At the optPBE-vdW level, rhombohedral Cu2Ge2Ni3 (space group R-3m) shows a density of electronic states g(E) within roughly 0.2 eV on either side of the Fermi level of 0.458 states/eV per atom.